| formula | space group | system | method | remark | result |
|---|---|---|---|---|---|
| TaSi2 | P6222 | Rh on Si's site | r2SCAN meta-GGA | not checked against measurements | heat of solution of rhodium (references: bulk Rh and bulk Si) 0.68 eV |
| In-Ga-Zn oxide (amorphous, 1:1:2 metal atomic ratio) | - | O vacancy with one H 4.0 Å away (charge 0; as H on metal; the missing O was bonded to 2 In and 2 Zn; the metals nearest to the vacant site are Ga at 1.8 Å, In at 2.0 Å, Zn at 2.1 Å, Zn at 2.8 Å and Zn at 3.3 Å) | LAK on r²SCAN geometries | not checked against measurements; a learned potential made the glass; this form is never the stable one in HSE06 | root-mean-square width of the entire electron spin resonance spectrum arising from indium, gallium and hydrogen hyperfine interactions 67.5 mT; standard deviation of the full EPR spectrum due to In, Ga and H hyperfine splittings excluding the largest-contributing nucleus 33.2 mT; participation ratio P of the spin distribution (~160-atom cell, whole cell = 1) 0.066 |
| rupture of the Si–O linkage of Si(OSiH3)(OH)2-OH (a molecular model of SiO2) on attack by HF together with HCl in water | - | 3 further explicit waters, etchant at 1 mol/L, its parts already together, a second alternative to the lowest path found, associative path | ωB97M-V/C-PCM//B3LYP-D4 | this method missed its lab check | ΔG‡ at 25 °C (maximum rise in G from the reactants or any prior minimum) 64.8 kJ mol⁻¹ |
| 2H-AlN | - | V_{N}–Si_{Al} pair, net spin 1 μB at charge -1 and 0 μB at charge -2, in a metastable form at charge -1 | DD-r²SCAN | one charge is never the lowest (negative U); such values missed their lab check | E_rel (q = -1, from the q = -2 geometry) 1.16 eV; Huang–Rhys factor in charge state -1, starting from the geometry of charge state -2 24; effective phonon energy at charge -1, -1/-2 configuration coordinate 44 meV; E_rel (q = -2, from the q = -1 geometry) 1.02 eV; Huang–Rhys factor in charge state -2, starting from the geometry of charge state -1 25; effective phonon energy at charge -2, -1/-2 configuration coordinate 35 meV |
| gas-phase protolysis Rh(acac)(cod) + CH3CH(CH3)OH → Rh(CH3CH(CH3)O)(cod) + Hacac | - | Hacac: acetylacetone (enol), acac: acetylacetonate, cod: 1,5-cyclooctadiene | collision-limit rate theory on PBE0-D3(BJ)//ωB97X-D3(BJ) | the same calculation in ωB97M-V missed its lab check on rates; no saddle was found, and the real rate may be far lower | upper limit to log₁₀ k at 100 °C (high-pressure limit, k in cm³ molecule⁻¹ s⁻¹) -25.4; upper limit to log₁₀ k at 200 °C (high-pressure limit, k in cm³ molecule⁻¹ s⁻¹) -21.9; upper limit to log₁₀ k at 300 °C (high-pressure limit, k in cm³ molecule⁻¹ s⁻¹) -19.7; upper limit to log₁₀ k at 400 °C (high-pressure limit, k in cm³ molecule⁻¹ s⁻¹) -18.0 |
| TiAl | P4/mmm | L10 structure, in biaxial tension in (100), equal strains in the plane, free along its normal | r2SCAN meta-GGA | run without spin, though a magnetic state lies lower at the highest stress | change in volume when biaxially strained by 10% 6.7 %; change in volume when biaxially strained by 10.5% 6.7 %; change in volume when biaxially strained by 11% 6.4 %; change in volume when biaxially strained by 12% 4.6 % |
| Ag(111) clean surface | - | reaction TiCl4 → TiCl3* + Cl* (dissociative adsorption), 1.15 nm² cell | r²SCAN+rVV10 | a structure isn't fully relaxed | transition-state interatomic distance of the Ti–Cl bond broken in the reaction 3.22 Å; lower-bound estimate of the transition structure's imaginary frequency 85 cm⁻¹ |
| gas-phase ligand exchange between Si(CH3)2(OCH3)2 and Al(CH3)3 to form Si(CH3)3(OCH3) and Al(CH3O)(CH3)2 | - | - | transition-state theory with Eckart tunneling on PBE0-D3(BJ)//ωB97X-D3(BJ) | not checked against measurements | log10 rate constant (cm3 molecule-1 s-1, 100 °C, high-P limit) -22.4; log10 rate constant (cm3 molecule-1 s-1, 200 °C, high-P limit) -21.1; log10 rate constant (cm3 molecule-1 s-1, 300 °C, high-P limit) -20.3; log10 rate constant (cm3 molecule-1 s-1, 400 °C, high-P limit) -19.6 |
| alpha-CaF2 | - | interstitial Si diffusion, path: the lowest for long-range travel, charge 0 | r2SCAN meta-GGA | a rival form or path lies close; not checked against measurements | migration volume ΔV_m = ∂E_m/∂P 0.4 Å³; strain derivative of the migration barrier for biaxial strain in the (001) plane (tensile positive), minimum over orientations -72 meV/%; strain derivative of the migration barrier for biaxial strain in the (001) plane (tensile positive), maximum over orientations 51 meV/%; minimum strain derivative of the migration barrier over orientations, uniaxial stress along [110] (tensile strain positive) -92 meV/%; max. dE_m/dε over orientations (uniaxial stress ∥ [110], tensile ε > 0) 54 meV/% |
| cubic Ir | Fm-3m, cubic | random substitution of iridium by bromine, 2.9 per 100 lattice sites, atoms at rest, averaged over directions | r²SCAN + Kubo-Greenwood on PBEsol geometries | - | residual electrical resistivity 14.8 μΩ cm; ρ_res/c (c = defect concentration) 5.1 μΩ cm per % of sites |
| Ru/o-ZrO2/Ru stack in short circuit ((111)-oriented Pca2_1 film, (0001)-oriented metal) | - | 6 cation planes thick, hcp Ru strained to fit the film, abrupt single-domain model, polarization counted from cubic fluorite, with 1/2 H added for each outermost cation at its top interface, polarized away from the top interface, at the interface that the polarization points away from | r²SCAN+rVV10 | not checked against measurements | furthest extent of the film's oxygen beyond its last cation layer towards the electrode 1.08 Å |
| N2H4(ads) → NH2NH(ads) + H(ads) on Rh(111) with 1.3 nm⁻² of preadsorbed hexafluoroacetylacetonate | - | 1.57 nm² cell, hfac: hexafluoroacetylacetonate | RPBE//rev-vdW-DF2 | not checked against measurements | energy change of the surface reaction, each species adsorbed on its own -0.12 eV |
| InGaZnO4 in a low-density amorphous state at 4.75 g/cm³ | - | Ga atom (bonded to 4 O; to 5 O without the defect; 2.40 Å from the defect) at an O vacancy (charge +2; the missing O was bonded to 3 In and 1 Ga; nearest metals In at 2.0 Å, In at 2.2 Å, Ga at 2.4 Å, In at 2.8 Å and Zn at 3.6 Å) | r2SCAN meta-GGA | such values missed their lab check; a learned potential made the glass; includes a lasting rearrangement of the glass | quadrupole interaction constant C_Q of the ⁷¹Ga nucleus 9.7 MHz; electric-field-gradient (EFG) asymmetry η 0.43 |
| cubic AlOs | Pm-3m, cubic | - | r2SCAN meta-GGA | - | average Bader charge of Os -2.29 e; average Bader charge of Al 2.29 e |
| near-interface N_O plus H in an a-Al2O3/a-InGa3Zn2O8 stack | - | 0.2 Å into the amorphous InGa3Zn2O8 from interface 1 | r2SCAN meta-GGA | one site in one model; a metastable level in HSE06; the glass itself may hold the carrier; the passivant doesn't stay bonded at the defect; a nearby site is lower; a lower state of another sort isn't counted; includes a wider rearrangement of the stack; an unsure charge correction; its depth differs with its charge; the same calculation in HSE06 missed its lab check | thermodynamic transition level ε(+4/+3) relative to the valence band maximum of amorphous InGa3Zn2O8 1.03 eV |
| alpha-quartz GeO2 | P3121 | F on O's site next to a vacancy of O, charge 0, spin 1/2, about C1 symmetry, nucleus: O with 2 Ge at 1.76 to 1.77 Å, 4.38 Å from the atom with the most spin | DD-PBE0 on HSE06 geometries | this charge is never the stable one | a_iso(¹⁷O) -71.9 MHz; ¹⁷O dipolar hyperfine coupling T (A∥ = a_iso + 2T) -4.65 MHz; e²qQ/h for ¹⁷O -7.10 MHz; N↑ − N↓ in the atom's Voronoi cell 0.048 electrons |
| clean Pd(111) surface | - | C atom (bonded to H and 2 C, and to Pd of the surface) of intact adsorbed hexafluoroacetylacetone (enol), coverage 0.95 per nm² | PBEsol ΔSCF on r²SCAN+rVV10 geometries | its lab check passed, but had no case like this | C 1s core-level binding energy relative to E_F (calibrated against one experimental peak) 284.38 eV |
| amorphous In-Ga-Zn oxide (In:Ga:Zn = 5:1:6) | - | Zn atom (neighbours O at 1.92, 2.02 and 2.04 Å; H at 1.63 Å; nearest metal Zn at 2.91 Å; 1.63 Å from the defect) at interstitial H (charge -1; as H on metal; nearest metals Zn at 1.6 Å, Zn at 1.9 Å, In at 2.0 Å, Zn at 2.2 Å and In at 3.4 Å) | r2SCAN meta-GGA | not checked against measurements; a learned potential made the glass; usually not the lowest form at this charge; without the cell's charged background, about 0.2 eV higher per unit of positive charge; with the core hole its sign may differ | ΔE_B(Zn 1s, initial state) with respect to the pristine-film Zn average 0.76 eV; initial-state Zn 1s core-level binding energy shift relative to the same atom in the defect-free structure 0.52 eV |
| tetragonal HfSiO4 | I41/amd, tetragonal | Si_{Hf}–Si_{Hf} pair, charge +3, spin 3/2, about C1 symmetry, nucleus: O with 1 Si at 1.68 Å and 1 Hf at 2.18 Å, 2.82 Å from the atom with the most spin | HSE06 hybrid DFT | - | ¹⁷O HFC principal value A_ii (lowest in magnitude) 23.6 MHz; ¹⁷O A-tensor eigenvalue of intermediate magnitude 24.2 MHz; ¹⁷O A-tensor eigenvalue of largest magnitude -101 MHz; core-polarisation term of the isotropic ¹⁷O HFCC 35.1 MHz |
| sublimation 1/2 Ca2(C9H21N2O)2(hmds)2(s) → CaC15H39N3OSi2(g) (C9H21N2O has SMILES CCC([O-])(CN(C)C)CN(C)C) | - | molecular crystal, space group Pbca, 4 formula units per primitive cell, hypothetical packing copied from the Sr analogue | rev-vdW-DF2 | this method missed its lab check on differences between like compounds; this functional's sublimation energies depend on the pseudopotentials | sublimation energy at 0 K without ZPE 210.5 kJ mol⁻¹; latent heat of sublimation at 298 K, estimated by subtracting 2RT from the static energy 205.5 kJ mol⁻¹ |
| H-transfer step from adsorbed Ru(CH2CHCHCH2)(CO)3 to the Ru(0001) surface, Ru(CH2CHCHCH2)(CO)3* → Ru(CH2CHCHCH)(CO)3* + H* | - | - | optB88-vdW//rev-vdW-DF2 | the same calculation in rev-vdW-DF2 missed its lab check; a ligand is bound by another atom than usual | activation energy from the adsorbed reactant 0.34 eV |
| interstitial O near the a-Al2O3/a-SiO2 interface | - | 2.6 Å into the amorphous Al2O3 from interface 1, bonded to 1 Al + 1 Si at charge +1, bonded to 1 Al + 1 Si at charge -2 | HISS | one site in one model; includes a wider rearrangement of the stack; the defect moves or rebonds away from this site; not converged with the cell's size; its depth differs with its charge; the same calculation in HSE06 missed its lab check | effective correlation energy U_eff at charge state 0 0.08 eV |
| reaction HfHCpN* → HfHN* + (Cp)* on Hf/N-terminated HfN(100) | - | - | harmonic transition-state theory on RPBE//rev-vdW-DF2 | DFT didn't follow the whole path | base-10 logarithm of the forward reaction rate constant in s⁻¹ at 200 °C -4.0; base-10 logarithm of the forward reaction rate constant in s⁻¹ at 300 °C -1.0; base-10 logarithm of the forward reaction rate constant in s⁻¹ at 400 °C 1.0; log10 of the backward rate constant in site⁻¹ s⁻¹ at 300 °C and unit coverages 7.9 |
| shorted capacitor of wurtzite Al0.67Sc0.33N (0001) on Ti-ended TiN(111) and under W(110) | - | 8 cation planes thick, ordered alloy with zigzag chains of the rarer cation, rock-salt TiN and bcc W strained to fit the film, abrupt single-domain model, polarized away from the top interface | RPBE on r²SCAN+rVV10 geometries | the same calculation in HSE06 missed its lab check; the bottom electrode is strained by up to 5.6% | electron injection barrier at the electrode from which the polarization points away 0.91 eV; Φ_n (P pointing toward the interface) 1.63 eV; hole Schottky barrier height with polarization pointing away from the interface 2.15 eV; Φ_p (P pointing toward the interface) 1.42 eV |